Crystal; Case; Method; Remark; Highest occupied level of the slab's upper half (relative to vacuum) [eV]; Lowest unoccupied level of the slab's upper half (relative to vacuum) [eV]
restructured clean m-HfO2(001) after substituting 2 Br for each of 2.8 O atoms per nm²; cell area 1.05 nm²; r²SCAN+rVV10; a rebuilt layer, which a real surface needn't reach; -7.50; -3.51
rearranged OH-terminated amorphous SiO2 after adsorption of 4.1 HF/nm²; cell area 1.45 nm²; HSE06//r²SCAN+rVV10; "a rebuilt layer, which a real surface needn't reach; one patch of a glass that a learned potential made"; -9.33; -1.61
F-covered GaN(10-10) at a coverage of 12.2 F atoms/nm², starting from the clean surface; cell area 0.99 nm²; r²SCAN+rVV10; a rebuilt layer, which a real surface needn't reach; -6.65; -4.41
rearranged bare β-Ga2O3(010) after hydrogen adsorption to a coverage of 2.9 nm⁻²; cell area 1.37 nm²; HSE06//r²SCAN+rVV10; a rebuilt layer, which a real surface needn't reach; -7.84; -3.40